First-principles data

Calculations on interstitial H (charge +1; 0.2 Å into the amorphous Si3N4 from the interface at the N face (000-1) of GaN; nearest its centre are H at 0.0 Å, N at 1.0 Å and N at 2.3 Å) in a stack of Si₃N₄ on polar-face GaN with PBEsol on HSE06 geometries (remark: atoms' shifts narrowly missed their lab check; one small model of the interface) yield a defect-induced Si 2p core-level binding energy shift (initial-state approximation, single atom at 3.0 Å from the defect centre, higher-valued of 2 groups there) of 0.39 eV, an average initial-state N 1s BE shift due to the defect for 2 atoms 3.2 Å from its center of 0.43 eV, a defect-induced initial-state ΔEB(N 1s) for one atom at a distance of 3.3 Å from the defect center of 0.42 eV and an average initial-state Si 2p BE shift due to the defect for 2 atoms 3.3 Å from its center of 0.32 eV.

With TASK on r²SCAN+rVV10 geometries, we obtain for Sb-doped 2H-WSe₂ (P63/mmc) with 1% of Se sites substituted (3.2×10²⁰ cm⁻³) (layered bulk, neutral dopants in a periodic supercell, undoped r2SCAN+rVV10 lattice parameters, without SOC) (remark: the same calculation in HSE06 missed its lab check) a theoretical band gap change of the undoped host at the same hole concentration in a jellium background of 0.002 eV.

With optB88-vdW//rev-vdW-DF2, we obtain for the reaction CH3CH(CH3)OH* → CH3C(CH3)OH* + H* on Ir(111) precovered with 1.9 (EtCp) per nm² (1.61 nm² cell) (remark: the same calculation in rev-vdW-DF2 missed its lab check on clean surfaces' barriers; any barrier to entering the layer is left out) a transition-state energy referenced to the vapour-phase reactant of 0.05 eV.

Calculations on the reaction W((CH3)3CN)* → W* + (CH3)3CN* on W(110) with harmonic transition-state theory on RPBE//rev-vdW-DF2 (remark: a bond is so stretched that an adsorbate may be little more than its pieces; a ligand is bound by another atom than usual) yield a log₁₀ of the forward rate constant kf (s⁻¹) at 200 °C of 5.0, a log₁₀ of the forward rate constant kf (s⁻¹) at 300 °C of 6.4 and a log₁₀ of the forward rate constant kf (s⁻¹) at 400 °C of 7.3.

With DFT-HSE06, we obtain for a phosphorus–boron defect pair (P_Si–B_Si) in alpha-quartz O₂Si (total magnetic moment 1 μB for q = -1 and 0 μB for q = -2, metastable configuration at q = -2) (remark: one charge is never the lowest (negative U); the pair isn't bound at some charges; such values missed their lab check) a 0 K emission peak width (FWHM) for capture of a VBM hole by the -2 charge state of 0.67 eV.

Calculations on gaseous InMe2(OPh) (name: dimethyl(phenoxo)indium) with G0W0@ωB97X-D3(BJ)//ωB97X-D3(BJ) (remark: not checked against measurements) yield an ionization energy of occupied level 2, counted from the highest, degenerate levels grouped of 8.8 eV, an ionization energy of occupied level 3, counted from the highest, degenerate levels grouped of 9.9 eV, an ionization energy of occupied level 4, counted from the highest, degenerate levels grouped of 10.1 eV, an ionization energy of occupied level 5, counted from the highest, degenerate levels grouped of 11.1 eV, an ionization energy of occupied level 6, counted from the highest, degenerate levels grouped of 12.0 eV and an ionization energy of occupied level 7, counted from the highest, degenerate levels grouped of 12.5 eV.

Calculations on cobalt on the aluminum site (Co_Al) in w-AlN (charge 0, spin 2, about Cs symmetry, nucleus: Al with 4 N at 1.89 to 1.90 Å, 3.11 Å from the atom with the most spin, mean of 2 alike) with DFT-HSE06 (remark: the sign means little, as η is near 1) yield an e²qQ/h of ²⁷Al of 1.34 MHz and an asymmetry parameter η of 0.96.

Calculations on an F atom (bonded to Mo; 3.0 Å above the adsorbate-free surface's top heavy atom) of intact adsorbed MoF6 on Si-terminated bare CoSi₂(111) surface (outermost trilayer Si-Co-Si) (adsorbate coverage of 0.91 per nm²) with r²SCAN ΔSCF on r²SCAN+rVV10 geometries (remark: not checked against measurements; partly dissociated, with a bond stretched by over 18%; at best metastable, as a reacted form is lower) yield a ΔBE(F 1s) vs. F bonded to Mo in MoF₆(g) (adsorbate-free surface work function Φ added) of -4.34 eV, a F 1s BE shift, initial-state part (adsorbate-free surface WF added, reference: F bonded to Mo in gas-phase MoF₆) of -1.27 eV and a F 1s BE shift due to final-state effects, referenced to F bound to Mo in MoF₆ vapor (WF of the adsorbate-free surface added to the BE) of -3.07 eV.

With r²SCAN with semicore states, we obtain for a Zn atom (bonded to 4 O at 1.96 to 2.10 Å) in In-Ga-Zn oxide (amorphous, 2:1:2 metal atomic ratio) (melt-quench model no. 5, without defects) (remark: such values missed their lab check; a learned potential made the glass) a C_Q(⁶⁷Zn) of -21.4 MHz.

Calculations on the oxygen-vacancy–nitrogen complex near the interface of a-Al₂O₃-capped β-Ga₂O₃(2̄01) (at a depth of 0.7 Å in amorphous Al₂O₃ from interface 2) with TASK (remark: one site in one model; a metastable level in HSE06; the glass itself may hold the carrier; the same calculation in HSE06 missed its lab check) yield an ε(+2/+1) − E_VBM(β-Ga₂O₃) of 0.73 eV.

Calculations on N on O's site near the interface of amorphous HfO2 on amorphous InGaZn4O7 (4.0 Å into the amorphous InGaZn4O7 from interface 2, at a site bonded to 1 Ga + 2 Zn) with DFT-HSE06 (remark: one site in one model; a metastable level; the glass itself may hold the carrier; this method missed its lab check; includes rebonding) yield a 1D configuration coordinate offset ΔQ, charge states +1/0 of 12.5 amu^½ Å.

Calculations on dissociation of adsorbed Si₂H₆ into SiH₃SiH₂* and H* on Ni-terminated δ-Ni₂Si(100) (lattice parameters b < a < c) bearing 5.7 Cl atoms per nm² (in-plane cell area 1.05 nm²) with harmonic transition-state theory on r²SCAN+rVV10//rev-vdW-DF2 (remark: the same calculation in rev-vdW-DF2 missed its lab check on clean surfaces' barriers; the layer rearranges into a higher form than its reference, and a lower one may exist; an adsorbate has partly split; the barrier may be too high, as the path starts above the reactants' lowest state; the saddle has no imaginary mode on a rigid slab) yield a log10 of the site-normalized backward rate constant in s⁻¹ at unit coverages, 300 °C of 3.6.

Calculations on a scandium–fluorine defect pair (Sc_Hf–F_O) in monoclinic HfO₂ (P2₁/c, No. 14) (most stable geometry for each charge state) with DD-r²SCAN (remark: not checked against measurements) yield a defect relaxation volume for q = 0 of 0.2 Å3, a slope of the defect formation energy versus biaxial strain in the (001) plane (tensile positive) for charge state 0 of 6 meV/% and a strain derivative of the defect formation energy under uniaxial tension along [100], charge state 0 of -10 meV/%.

With DFT-r2SCAN, we obtain for B on Ga's site next to S on N's site in wurtzite GaN (P63mc) (charge +1, Cs symmetry, local vibrational mode: the 8th highest of 8, mostly of atoms other than the defect's B, in a phonon gap) (remark: its lab check passed, but had no case like this) a Δω_harm (³²S → ³⁴S, one S at 2.09 Å from the defect B atom) of -8.4 cm^-1.

With DFT-PBEsol, we obtain for the band of the Ge-H stretch of GeH2 bonded to Ge and Si (2 modes per cell) at the reacting site after the step Ge2H6(g) → Ge2H5* + H* (at two bonded surface atoms (bare Si and bare Si)) on otherwise H-covered Si(110) (1.3 nm² cell) (remark: the product may have lower forms) a harmonic freq. (intensity-weighted avg.) of 2051 cm^-1.

Calculations on Al(C₂H₅)F₂(ads) → Al(C₂H₅)F(ads) + F(ads) on RuAl(110) with mixed Al/Ru termination with rev-vdW-DF2 (remark: this method missed its lab check; the top lies below the separated reactants or products) yield a forward activation barrier from the adsorbed reactant of 0.50 eV and a transition-state energy referenced to the vapour-phase reactant of -1.34 eV.